Calculated properties

[HSE06+SOC] In₀.₃₇₅Ga₀.₆₂₅As₀.₃₁₂₅P₀.₆₈₇₅/AlP heterojunction, (001) orientation, at the in-plane lattice constant of GaAs: electron barrier from the first layer into the second = -0.355 eV, hole barrier from the first layer into the second = 0.630 eV, theoretical first layer's gap = 1.61 eV, theoretical second layer's gap = 1.89 eV